Calculated properties

C<sub>10</sub>H<sub>6</sub>O<sub>6</sub> (space group C2/c, #15), pressurized to 1.5 GPa | rVV10 (remark: without LO-TO splitting) | top optical phonon: 3236 cm⁻¹
strontium nitride iodide (space group R-3m, #166) | HSE06 hybrid DFT | elastic constant C33: 83.38 GPa | elastic constant C44: 23.76 GPa | Poisson's ratio (Hill average): 0.250 | longitudinal speed of sound in a polycrystal: 4.075 km/s | transverse speed of sound in a polycrystal: 2.353 km/s | elastic Debye temperature: 259.5 K